Calculated properties

Crystal & Symmetry & Case & Theory & Remark & Result \\
\hline
otherwise Cl-terminated Si(001)-(2×1) & - & reaction AsH2C(CH3)3(g) → AsHC(CH3)3* + H* (dissociative adsorption) at the two atoms of one dimer (bare Si and bare Si), cell area 2.36 nm² & RPBE//r2SCAN+rVV10 & not checked against measurements & reactant E$_{ad}$ (negative for exothermic adsorption) -0.63 eV; relative energy of the product (non-interacting reactants taken as zero) -1.25 eV \\
non-polar orthorhombic (Pbcn) HfO2 with Mg on 3.12% of the cation sites and compensating vacancies on 1.56% of the O sites & - & clamped to the polar phase's (111) plane at +3% biaxial strain, in its own lowest orientation, one quasi-random Hf31MgO63 cell & GGA-PBEsol & not checked against measurements & calculated E$_{gap}$ (counting any defect levels) 4.10 eV \\
β-Si$_3$N$_4$ & P6$_3$/m, no. 176 & native N interstitial, charge -3, atom: N with 3 Si at 1.74 Å, part of the defect & HSE06 ΔSCF on r2SCAN geometries & such values missed their lab check & N 1s XPS chemical shift vs. the mean of all nitrogen sites in the defect-free crystal -2.65 eV \\
dried amorphous SiO2, with strained, exposed Si and 1.4 free OH per nm² & - & C atom (bonded to H and 2 N) of intact adsorbed imidazole, coverage 0.69 per nm² & r2SCAN ΔSCF on r2SCAN+rVV10 geometries & not checked against measurements; one small patch, and a learned potential made the glass; the surface is metastable, as it has a lower form & core-level C 1s binding-energy shift (relative to C bonded to H and 2 N in gaseous imidazole) 1.84 eV; initial-state part of the C 1s shift (relative to C bonded to H and 2 N in gaseous imidazole) 2.75 eV; final-state (screening) part of the C 1s shift (relative to C bonded to H and 2 N in gaseous imidazole) -0.91 eV \\
ZnO & - & Mg incorporated on the Zn sublattice paired with a Li interstitial, charge +1, atom: Mg with 4 O at 1.96 to 2.00 Å, part of the defect & r2SCAN ΔSCF & such values missed their lab check, which had only other elements; the frozen core may make Mg's shifts 10 to 20% too large & ΔE$_B$(Mg 2p) relative to Mg_Zn (q = 0) 0.53 eV; initial-state contribution to the Mg 2p core-level shift relative to substitutional Mg on the Zn site in charge state 0 0.51 eV; final-state screening term in ΔE$_B$(Mg 2p) relative to Mg_Zn(q = 0) 0.02 eV \\
SiO$_2$/4H-SiC (polar faces) & - & Si atom (bonded to 1 O at 1.64 Å and 3 C at 1.88 to 1.89 Å; 2.2 Å from the defect's centre; 0.3 Å into the 4H-SiC from the interface at the C face (000-1) of 4H-SiC) at interstitial C (charge 0; 2.4 Å into the 4H-SiC from the interface at the C face (000-1) of 4H-SiC) in a stack & r2SCAN ΔSCF on HSE06 geometries & atoms' shifts narrowly missed their lab check; one small model of the interface; the frozen core made Si's shifts 12% too large in test molecules & Si 2p BE shift vs. the same atom without the defect 0.77 eV \\
the reaction Si2H6* → SiH3SiH2* + H* on Mo(110) precovered with 1.7 (CH3)3CN per nm² & - & 1.75 nm² cell & optB88-vdW//rev-vdW-DF2 & not checked against measurements; an adsorbed state may be short-lived; only a state on top of the layer, and a chemisorbed one may have been missed; it may split as it lands & reaction energy for separately adsorbed reactants and products -2.71 eV \\
otherwise H-covered 3C-SiC(001)-2×1 & - & band of the bend of SiH bonded to two C and Si (the higher in wavenumber of 2 such; one mode per cell) at the reacting site after the step C2H2(g) → C2H2* (at the two atoms of one dimer (bare Si and bare Si)), 1.5 nm² cell & rev-vdW-DF2 & not checked against measurements; the product may have lower forms; less sure, as it couples to atoms that were held & per-cell infrared absorption intensity for light polarized normal to the surface 0.0 km/mol \\
reaction Rh(EtCp)(CO)2(g) + 16 H2O(g) → Rh(s) + 9 CO2(g) + 41/2 H2(g) & - & - & RPBE//rev-vdW-DF2 & this method missed its lab check, putting depositions too far uphill & E$_{elec}$(products) − E$_{elec}$(reactants) 6.10 eV; thermodynamic driving force as ΔG of reaction at 200 °C, each gas at 1 bar -3.66 eV; thermodynamic driving force as ΔG of reaction at 300 °C, each gas at 1 bar -4.95 eV; thermodynamic driving force as ΔG of reaction at 400 °C, each gas at 1 bar -6.28 eV \\
amorphous InGaZnO4 (cooled at 270 K/ps) & - & H atom (of a hydroxyl; nearest O at 1.014 and 1.64 Å; its O has Ga at 1.92 Å (which has 4 O), Ga at 2.12 Å (5 O), Zn at 2.28 Å (5 O)) at interstitial H (charge -1; as a hydroxyl; nearest metals Ga at 2.5 Å, Ga at 2.6 Å, Zn at 2.6 Å, In at 2.7 Å and Ga at 2.8 Å) & r²SCAN & such values missed their lab check, which had only other elements; a learned potential made the glass; it may ionize in a larger cell; metals trap two of the electrons, and in HSE06 such forms are almost never as stable as charge +1; includes a lasting rearrangement of the glass & C_Q (e²qQ/h) of ²H 0.164 MHz; η (EFG) 0.08 \\
gas-phase reaction MoCl6 + H2O → MoCl5(OH) + HCl & - & - & ωB97M(2)//PBE0-D3(BJ) & not checked against measurements; the barrier from the reactants' complex may be much higher & apparent enthalpy barrier of the single step at 298 K, relative to infinitely separated reactants 73.8 kJ mol⁻¹ \\
the aqueous cleavage of the Si-H bond of Si(GeH3)(OH)2-H (a cluster model of SiGe) by HF2⁻ & - & 3 further explicit waters, etchant at 1 mol/L, associative path & PBE0-D3(BJ)/SMD//B3LYP-D4 & this method missed its lab check & overall free-energy barrier ΔG‡ (25 °C, largest climb from the reactants or any earlier minimum) 54.0 kJ mol⁻¹; log10(k$_{Eyring}$/s⁻¹) per bond at 25 °C with 1 mol/L etchant 3.3 \\
Si at the (10-11)[1-210] symmetric tilt grain boundary of hcp Ru & - & 0.66 nm² per solute atom & GGA-PBEsol & only its sign in r2SCAN was checked against measurements & Rice-Wang change in cleavage work per impurity atom (negative when embrittling), impurity at its minimum-energy site on either cleaved surface -0.63 eV \\
2H-WSe$_2$ & - & Ge incorporated on the W sublattice, chemical potentials referenced to the elemental phases & HSE & a lower state may be missing; a hybrid suits this metal reservoir poorly; not checked against measurements & formation energy E$_f$ of the defect with charge +1 for a Fermi level at the top of the valence band 4.55 eV; formation energy E$_f$ of the defect with charge 0 for a Fermi level at the top of the valence band 4.71 eV \\
reaction Ru(C6H6)* → Ru(cyclo[CCHCHCHCHCH])* + H* on Al-terminated RuAl(100) & - & - & RPBE//rev-vdW-DF2 & - & forward activation barrier from the adsorbed reactant 2.36 eV \\
beta-MgPd3 & Pm-3m & - & r²SCAN & not checked against measurements & ρ₀λ product (constant mean free path approximation) 8.25 ×10⁻¹⁶ Ω m² \\
gas-phase dissociative electron attachment e⁻ + SiH(NMe2)3 → SiH(NMe2)2⁻ + NMe2 & - & - & PBE0-D3(BJ)//ωB97X-D3(BJ) & not checked against measurements & thermochemical threshold at 0 K 2.98 eV \\
a-Ga-Zn-O (Ga:Zn = 2:1) containing an H_i defect & - & Ga–H–Zn bridge in charge state -1, Ga–H 1.60 Å, H–Zn 1.80 Å, min. H···O separation 2.75 Å & r²SCAN & a learned potential made the glass; this method's wavenumbers just missed their lab check & highest harmonic wavenumber of H 1736 1/cm; Bader charge of H -0.43 e \\
RhAl & Pm-3m & F migration by the interstitial mechanism & r2SCAN+rVV10 on rescaled r2SCAN geometries & not checked against measurements & E$_m$ (3D diffusion, without ZPE) 0.62 eV; migration energy E$_m$ for three-dimensional diffusion including r2SCAN ZPE 0.61 eV \\
one He atom on free-standing graphene with a divacancy whose 4 rim atoms are replaced by O & - & - & HSE06-D3(BJ) on r2SCAN+rVV10 geometries & r2SCAN+rVV10 missed its lab check on the few such cases measured & physical adsorption energy (negative = energetically favorable) -0.023 eV \\
beta-Ga2O3 & C2/m & Si on Ga's site, on the 4i site with 4 O neighbours at a mean 1.85 Å & DD-RSH-CAM & this method missed its lab check & upper limit of the stable charge-state range 1 e; lower end of the stable charge-state range 0.00 e \\
a-Al$_2$O$_3$ with an OH site density of 7.2 sites/nm² & - & reaction InCp → In* + C5H5* (InCp = (cyclopentadienyl)indium), at a gas pressure of 10 Pa, in a 1.11 nm² simulation cell & transition-state theory on HSE06-D3(BJ)//r2SCAN+rVV10 & r2SCAN+rVV10 missed its lab check on sticking probabilities; a higher saddle may lie on the way; one patch of a glass that a learned potential made; other bonds change too; the adsorbed molecule has a nearly broken bond; the product can fall back, so it assumes a further step that takes 1 s; the slab has a lower form; with estimated vibrations & log10 of the net rate per site in s⁻¹ at 150 °C, ignoring competing reactions -10.3; log10 of the net rate per site in s⁻¹ at 250 °C, ignoring competing reactions -10.8; log10 of the net rate per site in s⁻¹ at 350 °C, ignoring competing reactions -11.1; log10 of the net rate per site in s⁻¹ at 450 °C, ignoring competing reactions -11.3 \\
monoclinic HfO$_2$ & - & N interstitial, charge +3, C1 symmetry, local vibrational mode: the 3rd highest of 3 & HSE06 at r2SCAN's lattice & its lab check passed, but had no case like this & vibrational frequency in the harmonic approximation 914 1/cm \\
amorphous HfF4 & - & reaction Hf* + CO(g) → Hf(CO)* at a top Hf atom (originally bonded to 6 F), 1.39 nm² cell & rev-vdW-DF2//r2SCAN+rVV10 & not checked against measurements; one site of one small amorphous model & energy of reaction for ligand uptake -0.43 eV \\
amorphous 1:2:1 indium-gallium-zinc oxide & - & O atom (bonded to 2 Ga and 1 Zn; 3.04 Å from the defect) at an O vacancy holding one H (charge -1; as H on metal; the missing O was bonded to 3 Ga; nearest metals In at 1.6 Å, Zn at 1.7 Å, In at 2.6 Å, Ga at 2.7 Å and Zn at 3.9 Å) & r²SCAN & such values missed their lab check; a learned potential made the glass; metals trap two of the electrons, and in HSE06 such forms are almost never as stable as charge +1 & C_Q(¹⁷O) 5.59 MHz; η (EFG) 0.26 \\
180-degree domain wall lying in (110) in ferroelectric Pca21 Zr$_{0.75}$Hf$_{0.25}$O$_2$ & - & a twin that exchanges a and b, by the operation (b,-a,-c), cations ordered with one Hf in each 12-atom cell & HSE06 on r2SCAN+rVV10 geometries & not checked against measurements; the cell's two walls differ & domain wall energy 477.6 mJ/m²; wall-migration barrier for the entire wall advancing one step, each O staying in its own cation tetrahedron 66.7 mJ/m² \\
bare TiN(100) & - & reaction [C5H7O2]* + MoF6 → F* + [C5H7O2]MoF5* at a full inhibitor layer of acetylacetone (enol) (bound by Hacac → C5H7O2* + ½ H2; 3.4 per nm²), 1.78 nm² cell & r2SCAN+rVV10 & not checked against measurements; from a constrained structure, not a true saddle; its electronic state is in doubt; the adsorbed precursor is ionized, so this holds only at about one per cell & activation energy from the adsorbed state 2.84 eV \\
N(CH$_3$)$_2$ adlayer on the Si-terminated Mo$_5$Si$_3$ (110) facet & - & supercell area of 1.01 nm² & optB88-vdW//rev-vdW-DF2 & not checked against measurements & ΔE$_f$ per adsorbate at θ = 1.0 nm⁻² (ref. CH$_4$(g), NH$_3$(g), H$_2$(g)) 0.48 eV; ΔE$_f$ per adsorbate at θ = 2.0 nm⁻² (ref. CH$_4$(g), NH$_3$(g), H$_2$(g)) 0.69 eV; ΔE$_f$ per adsorbate at θ = 3.0 nm⁻² (ref. CH$_4$(g), NH$_3$(g), H$_2$(g)) 0.83 eV; ΔE$_f$ per adsorbate at θ = 4.0 nm⁻² (ref. CH$_4$(g), NH$_3$(g), H$_2$(g)) 0.91 eV; ΔE$_f$ per adsorbate at θ = 5.0 nm⁻² (ref. CH$_4$(g), NH$_3$(g), H$_2$(g)) 1.05 eV; ΔE$_f$ per adsorbate at θ = 6.0 nm⁻² (ref. CH$_4$(g), NH$_3$(g), H$_2$(g)) 1.44 eV \\
amorphous In-Ga-Zn oxide (In:Ga:Zn = 4:1:1) & - & Zn atom (bonded to 5 O; 3.37 Å from the defect) at interstitial H (charge +1; as a hydroxyl; nearest metals Zn at 2.4 Å, In at 2.5 Å, In at 2.6 Å, In at 2.7 Å and In at 2.7 Å) & LAK on r2SCAN geometries & such values missed their lab check; a learned potential made the glass & ⁶⁷Zn C_Q 41.5 MHz \\
polar orthorhombic (Pca21) Hf$_{0.5}$Zr$_{0.5}$O$_2$ with Sr on 3.12% of the cation sites and compensating vacancies on 1.56% of the O sites & - & (111)-oriented film at -3% biaxial strain, single Zr$_{16}$Hf$_{15}$SrO$_{63}$ special quasirandom structure & r2SCAN+rVV10 & - & O effective coordination number 3.3; average first-shell bond length of O 2.115 Å \\
gas-phase reaction SiF3(OEt) → SiF3 + OEt & - & - & a collision-limit estimate on ωB97M-V//PBE0-D3(BJ) & not checked against measurements & common logarithm of an upper bound on the high-pressure-limit rate constant in s⁻¹ at 200 °C -38.2; common logarithm of an upper bound on the high-pressure-limit rate constant in s⁻¹ at 300 °C -28.0; common logarithm of an upper bound on the high-pressure-limit rate constant in s⁻¹ at 400 °C -20.9 \\
bare CoSi$_2$(111) slab whose topmost trilayer is Si–Co–Si & - & F atom (bonded to Si of the surface) of reacted BF3 (split into BF2 (on Co) and F (on Si)), 0.91 nm⁻² coverage & PBEsol ΔSCF on r2SCAN+rVV10 geometries & not checked against measurements; other products may be lower & ΔBE(F 1s) vs. F bonded to B in BF$_3$(g) (adsorbate-free surface work function Φ added) -5.00 eV \\